{"compound": "La6RhCo2", "space_group": "P-31m, No. 162", "system": "Y-on-La substitution (YLa), 1 of 18 replaced", "method": "DFT-PBEsol", "electronic DOS in a window of about ±0.4 eV centered on the Fermi energy [states/eV per atom]": 0.971}
{"compound": "TiMo2CrN4", "space_group": "Cm, No. 8", "method": "DFT-PBEsol", "electronic DOS in a window of about ±0.4 eV centered on the Fermi energy [states/eV per atom]": 0.498, "highest spin moment of any atom [μ_B]": 1.216}
{"compound": "RuRhCo3", "space_group": "Cm, No. 8", "method": "r2SCAN+rVV10", "electronic DOS in a window of about ±0.4 eV centered on the Fermi energy [states/eV per atom]": 0.974, "spin polarisation near the Fermi level [%]": -28.89, "highest spin moment of any atom [μ_B]": 2.069}
{"compound": "Ta4Pt", "space_group": "P-1, No. 2", "method": "DFT-PBEsol", "electronic DOS in a window of about ±0.4 eV centered on the Fermi energy [states/eV per atom]": 0.763, "G_H [GPa]": 82.63, "Young's modulus (Voigt–Reuss–Hill average) [GPa]": 221.4, "Poisson's ratio ν_H in the Hill approximation": 0.340, "polycrystalline P-wave velocity [km/s]": 4.363, "shear sound speed (polycrystalline) [km/s]": 2.149}
{"compound": "CaRh2GaGe", "space_group": "I4mm, No. 107", "system": "Zn-on-Ga substitution (ZnGa), 1 of 5 replaced", "method": "N12", "electronic DOS in a window of about ±0.4 eV centered on the Fermi energy [states/eV per atom]": 0.425}
{"compound": "Sr5Pt2Sn", "space_group": "Fmmm, No. 69", "method": "DFT-HSE06", "electronic DOS in a window of about ±0.4 eV centered on the Fermi energy [states/eV per atom]": 0.477}
{"compound": "TaCoNiSi3", "space_group": "R3m, No. 160", "method": "SG4", "remark": "doubtful: the average over energy may be far from the value at the Fermi level itself, and can even change the other way", "electronic DOS in a window of about ±0.4 eV centered on the Fermi energy [states/eV per atom]": 0.271}
{"compound": "Cr4AgZnSe8", "space_group": "I-4m2, No. 119", "system": "Bi-on-Se substitution (BiSe) (next to 1 Ag and 3 Cr), 1 of 16 replaced", "method": "DFT (LDA)", "electronic DOS in a window of about ±0.4 eV centered on the Fermi energy [states/eV per atom]": 0.356, "spin polarisation near the Fermi level [%]": 46.52, "cell spin magnetic moment [μ_B]": 23.54, "highest spin moment of any atom [μ_B]": 3.333}
{"compound": "Ca3Pd4Al4", "space_group": "I-42m, No. 121", "system": "Pt-on-Pd substitution (PtPd), 1 of 12 replaced", "method": "DFT-PBEsol", "electronic DOS in a window of about ±0.4 eV centered on the Fermi energy [states/eV per atom]": 0.479}
{"compound": "ordered Hf0.5Zr0.5NbN2", "space_group": "P3m1, No. 156", "system": "neutral Hf-site vacancy (VHf), 32-site supercell", "method": "DFT-r2SCAN", "electronic DOS in a window of about ±0.4 eV centered on the Fermi energy [states/eV per atom]": 0.303}
{"compound": "Ru6Al5P", "space_group": "Immm, No. 71", "system": "neutral Al-site vacancy (VAl) (site 1 of 3), 24-site supercell", "method": "r2SCAN+D3(BJ)-ATM", "electronic DOS in a window of about ±0.4 eV centered on the Fermi energy [states/eV per atom]": 0.685}
{"compound": "HfNi2Si2", "space_group": "I4/mmm, No. 139", "system": "Pd-on-Si substitution (PdSi), x_Pd = 5.56%", "method": "rev-vdW-DF2", "electronic DOS in a window of about ±0.4 eV centered on the Fermi energy [states/eV per atom]": 0.580}
{"compound": "Co7Ge4", "space_group": "P-6m2, No. 187", "system": "neutral Co interstitial (Co_i), 33-site supercell", "method": "DFT-PBEsol", "remark": "doubtful", "electronic DOS in a window of about ±0.4 eV centered on the Fermi energy [states/eV per atom]": 1.199, "spin polarisation near the Fermi level [%]": -10.00, "cell spin magnetic moment [μ_B]": 3.715, "highest spin moment of any atom [μ_B]": 0.757}
{"compound": "Ni3Sn4", "space_group": "P-1", "method": "DFT-r2SCAN", "electronic DOS in a window of about ±0.4 eV centered on the Fermi energy [states/eV per atom]": 0.414}
{"compound": "TiCoGe", "space_group": "Cmc21, No. 36", "method": "DFT-PBEsol", "electronic DOS in a window of about ±0.4 eV centered on the Fermi energy [states/eV per atom]": 0.855}
{"compound": "HfFeB4", "space_group": "Cmmm, No. 65", "system": "neutral interstitial C atom (C_i), 24-site supercell", "method": "optB86b-vdW", "electronic DOS in a window of about ±0.4 eV centered on the Fermi energy [states/eV per atom]": 0.366}
{"compound": "Co5PdHfGe4", "space_group": "Amm2, No. 38", "method": "DFT-r2SCAN", "electronic DOS in a window of about ±0.4 eV centered on the Fermi energy [states/eV per atom]": 0.677, "excess enthalpy over a mechanical mixture of P-6m2 Co6HfGe4 and P-6m2 Pd6HfGe4 [meV atom⁻¹]": 28.34}
{"compound": "LaIr3Zn2", "space_group": "P6/mmm, No. 191", "method": "vdW-DF-C09", "electronic DOS in a window of about ±0.4 eV centered on the Fermi energy [states/eV per atom]": 0.831}
{"compound": "Zr2BiAs", "space_group": "P63/mmc, No. 194", "method": "BEEF-vdW", "electronic DOS in a window of about ±0.4 eV centered on the Fermi energy [states/eV per atom]": 0.363}
{"compound": "LuCu2O4", "space_group": "I41/a, No. 88", "method": "AM05", "remark": "doubtful: the run may have ended in a false, metastable or unconverged electronic or spin state", "electronic DOS in a window of about ±0.4 eV centered on the Fermi energy [states/eV per atom]": 0.490, "highest spin moment of any atom [μ_B]": 0.001}
{"compound": "Ba2MgGa3Al4", "space_group": "P-4m2", "method": "r2SCAN+SOC", "electronic DOS in a window of about ±0.4 eV centered on the Fermi energy [states/eV per atom]": 0.254}
{"compound": "V5S8", "space_group": "C2/m, No. 12", "system": "I-on-S substitution (I_S) (site 2 of 3), 1 of 16 replaced", "method": "DFT-r2SCAN", "electronic DOS in a window of about ±0.4 eV centered on the Fermi energy [states/eV per atom]": 0.415, "spin polarisation near the Fermi level [%]": 89.07, "cell spin magnetic moment [μ_B]": 19, "highest spin moment of any atom [μ_B]": 2.032}
{"compound": "WMo3Cu2Al10", "space_group": "Cmmm", "system": "neutral W-on-Mo antisite (next to 12 Al), 32-atom cell", "method": "rev-vdW-DF2", "electronic DOS in a window of about ±0.4 eV centered on the Fermi energy [states/eV per atom]": 0.185}
{"compound": "ScZrPSe", "space_group": "R3m, No. 160", "method": "DFT-r2SCAN", "electronic DOS in a window of about ±0.4 eV centered on the Fermi energy [states/eV per atom]": 0.321}